Computed values

crystal  case  functional  remark  log₁₀ of the forward reaction rate per surface site (s⁻¹) at 250 °C, back reaction ignored
clean (100) surface of TiN  reaction BuPO3H2 → O2P(OH)Bu* + H* (by O-H scission, with the H going to the surface's N; BuPO3H2 = butylphosphonic acid), 1.16 nm² supercell, gas pressure 10 Pa  transition-state theory on r2SCAN+rVV10  this method missed its lab check on sticking probabilities; no saddle was found; the adsorbed molecule has all but reacted  4.3